{"compound": "CoPd3Ni4", "space_group": "P4/mmm", "method": "MACE-MPA-0 (machine-learned potential)", "bulk modulus [GPa]": 183}
{"compound": "NiWF6", "space_group": "R-3, rhombohedral", "method": "DFT (PBEsol)", "bulk modulus [GPa]": 29}
{"compound": "SrCo2Ga2", "space_group": "I4/mmm, tetragonal", "method": "hybrid DFT (HSE06)", "bulk modulus [GPa]": 58}
{"compound": "Sn3Si6C", "space_group": "Imm2, orthorhombic", "method": "PET-OMat-S (machine-learned potential)", "bulk modulus [GPa]": 74}
{"compound": "TiTaAuC", "space_group": "R3m, rhombohedral", "method": "PET-MAD-S 1.6 (machine-learned potential)", "bulk modulus [GPa]": 167}
{"compound": "In4AlP3As2", "space_group": "R3m, rhombohedral", "method": "DFT (PBEsol)", "bulk modulus [GPa]": 65}
{"compound": "Y3CuPbS7", "space_group": "P6_3, hexagonal", "method": "DFT (PBEsol)", "bulk modulus [GPa]": 62}
{"compound": "Co2SnGe2", "space_group": "P-3m1", "method": "SevenNet-l3i5 (machine-learned potential)", "bulk modulus [GPa]": 105}